Calculated properties

PBEsol ΔSCF on r²SCAN+rVV10 geometries gives a surface Ru atom (bonded to 2 H and 9 Ru, and to Si of the adsorbate; 0.1 Å above the adsorbate-free surface's top heavy atom; one of 2 alike) beside intact adsorbed SiCl2 on (0001) surface of ruthenium with every fcc hollow occupied by one hydrogen atom (adsorbate coverage of 0.99 per nm²) (remark: its lab check passed, but had no case like this; a bond of the surface opens) a Ru 3d5/2 binding energy (referenced to the Fermi level, calibrated to one measured line) of 279.76 eV and a Ru 3d5/2 binding energy shift relative to the substrate peak of -0.23 eV.

HISS predicts that an O vacancy near the o-Hf0.5Zr0.5O2(100)/a-SiO2 interface (1.9 Å from interface 1 on the amorphous SiO2 side) (remark: one site in one model; a metastable level in HSE06; the defect moves or rebonds away from this site; a nearby site is lower; a lower state of another sort isn't counted; the same calculation in HSE06 missed its lab check) has a thermodynamic transition level (+2/+1) with respect to the valence band maximum of orthorhombic Hf0.5Zr0.5O2 of 4.20 eV.

r²SCAN gives an O atom (bonded to 2 In, 1 Ga and 1 Zn at 1.95 to 2.27 Å) in amorphous In-Ga-Zn oxide (In:Ga:Zn = 5:1:6) (defect-free, quenched sample 6) (remark: such values missed their lab check; a learned potential made the glass; the sign means little, as η is near 1) a C_Q (e²qQ/h) of ¹⁷O of 2.21 MHz and an electric field gradient asymmetry parameter of 0.91.

optB88-vdW//rev-vdW-DF2 predicts that loss of one Cl atom from adsorbed AlCl2I to the surface, forming AlClI* and Cl*, on Al-terminated NiAl(100) (remark: the same calculation in rev-vdW-DF2 missed its lab check) has a forward barrier Ea,fwd, referenced to the adsorbed reactant of 0.27 eV and a transition-state energy referenced to the vapour-phase reactant of -2.70 eV.

collision-limit rate theory on PBE0-D3(BJ)//ωB97X-D3(BJ) predicts that Co(TMEDA)Cl2 + AlH(CH3)2 → CoH(TMEDA)Cl + Al(CH3)2Cl (ligand exchange, gas phase) (tmeda: tetramethylethylenediamine) (remark: not checked against measurements; no saddle was found, and the real rate may be far lower) has an upper limit to log₁₀ k at 100 °C (high-pressure limit, k in cm³ molecule⁻¹ s⁻¹) of -10.4, an upper limit to log₁₀ k at 200 °C (high-pressure limit, k in cm³ molecule⁻¹ s⁻¹) of -10.1, an upper limit to log₁₀ k at 300 °C (high-pressure limit, k in cm³ molecule⁻¹ s⁻¹) of -9.9 and an upper limit to log₁₀ k at 400 °C (high-pressure limit, k in cm³ molecule⁻¹ s⁻¹) of -9.7.

PBE0-D3(BJ)//ωB97X-D3(BJ) gives the gas-phase dissociative electron attachment e⁻ + MnCp(CO)2(PH3) → Mn(CO)2(PH3)⁻ + Cp (remark: not checked against measurements; the double hybrid and the other functionals disagree) a thermodynamic threshold (T = 0 K) of 3.30 eV.

transition-state theory on r²SCAN on r²SCAN+rVV10 geometries predicts that one H2O molecule in Na2Si2O5 in non-crystalline form (remark: not checked against measurements; a learned potential made the glass; for the intact gas, which may also react with the glass; uncertain by an order of magnitude or more; a real film may be far more permeable; in some cells one of the path's saddles is unconfirmed, so the barrier may be too low, or a lower path may be missing) has a median log10 gas permeability over 5 cells (mol·m⁻¹·s⁻¹·Pa⁻¹, dilute limit, 200 °C) of -20.3 and a median log10 gas permeability over 5 cells (mol·m⁻¹·s⁻¹·Pa⁻¹, dilute limit, 400 °C) of -19.0.

r²SCAN on HSE06 geometries predicts that a complex of F on the O site and Y on the Zr site in ordered Hf0.5Zr0.5O2 (Pc, no. 7) (polar orthorhombic phase, Hf and Zr in alternate (001) planes, charge +1, spin 1/2, on the O site with 1 Hf and 2 Zr at a mean 2.11 Å, about C1 symmetry, nucleus: O with 2 Hf at 2.09 to 2.13 Å and 1 Zr at 2.19 Å, 2.7 Å from the atom with the most spin) (remark: a lower, rearranged state exists) has a ¹⁷O quadrupolar coupling constant CQ of 0.84 MHz and a local spin population from Voronoi analysis of 0.061 electrons.

r²SCAN ΔSCF on r²SCAN+rVV10 geometries gives a Br atom (bonded to 3 Cu of the surface; one of 3 alike) of reacted SbBr3 (split into Sb (on Cu) and 3 × Br (on Cu)) on pristine Cu(111) (adsorbate coverage of 1.14 per nm²) (remark: its lab check passed, but had no case like this; other products may be lower) a Br 3d5/2 binding energy (referenced to the Fermi level, calibrated to one measured line) of 68.67 eV.

GGA-PBEsol predicts that monoclinic (P21/c) HfO2 with Sc on 6.25% of the cation sites and compensating vacancies on 1.56% of the O sites (clamped to the polar phase's (001) plane at +1% biaxial strain, in its own lowest orientation, one quasi-random Hf30Sc2O63 cell) (remark: not checked against measurements) has an energy above the polar Pca2_1 film of -57.9 meV per formula unit.

harmonic transition-state theory on RPBE//rev-vdW-DF2 gives acac ligand detachment from Rh(acac)3* to give Rh(acac)2* + acac* on Rh(211) with B preadsorbed at 11.2 × 10¹⁴ atoms/cm² (1.78 nm² cell, acac: acetylacetonate) (remark: DFT didn't follow the whole path; may be too fast, as any rise to the separated fragments isn't counted) a log10 of the fraction of gas-phase collisions with the surface that lead to reaction at 300 °C of -30.7.

r²SCAN gives a complex of P on the Si site and O at an interstitial site in 4H-silicon carbide (4H polytype, charge -1, Cs symmetry, atom: the defect's P, with 1 O and 4 C as neighbours) a largest principal self-force constant with all other atoms frozen of 29.5 eV/Å², an on-site force constant along the intermediate principal axis (all other atoms fixed) of 28.6 eV/Å² and an on-site IFC (softest axis, other atoms fixed) of 24.1 eV/Å².

r²SCAN+rVV10 gives a surface Al atom (bonded to 9 Al, and to Si of the adsorbate; 0.2 Å above the adsorbate-free surface's top heavy atom) beside reacted Si2Cl6 (split into Cl5Si2 (on Al) and Cl (on Al)) on pristine Al(111) (adsorbate coverage of 0.91 per nm²) (remark: other products may be lower) a shortest Al–Al bond length of 2.83 Å, a d_max(Al–Al) of 2.94 Å and a r(Al_surf–Si_ads) of 2.50 Å.

r²SCAN predicts that a complex of a vacant B site and H at an interstitial site in c-boron arsenide (charge 0, C3v symmetry, local vibrational mode: the 2nd highest of 2, a bend or wag of H across its bond to As, 2-fold degenerate, in a phonon gap) has a mode kinetic energy fraction on the defect H of 0.70, a modal KE fraction (nearby B, maximum of 3 values) of 0.07, a squared amplitude of the normalised mass-weighted eigenvector on a nearby B atom (2nd largest value among 3 such atoms) of 0.07, a squared amplitude of the normalized mass-weighted eigenvector on a nearby B atom (3rd largest value among 3 such atoms) of 0.07 and a fractional contribution to the kinetic energy of the mode from one arsenic atom located 1.50 Å from the defect hydrogen of 0.02.

PBE0-D3(BJ)/SMD//B3LYP-D4 with no outer waters gives the conversion of [TiO(OH)4]²⁻ and C9H7NO to [TiO(C9H6NO)(OH)3]²⁻ and H2O in the aqueous phase (ligand, in any protonation state: 8-hydroxyquinolinate) (remark: not checked against measurements, and ωB97M-V/SMD's mean absolute error on binding constants is 9.3 log units) a log Keq at 25 °C of 4.5.

r²SCAN-D4//ωB97X-D3(BJ) gives the post-reaction complex of the gas-phase protolysis PtF6 + HCl → PtClF5 + HF (spin multiplicity 3) (remark: not checked against measurements; strong spin-orbit coupling is left out) a ΔH(298 K) relative to separated reactants of -76.1 kJ mol⁻¹.